- plutonium monoarsenide in #225: LDA (VWN) net magnetic moment 2.49 μB per atom [experiment: saturation moment per atom = 0.335 μB]